DFT results

SrCa3S4 [Pm-3m, No. 221]
functional: DFT (PBE)
enthalpy of mixing ΔH_mix from the Fm-3m end members SrS and CaS: 23.71 meV per atom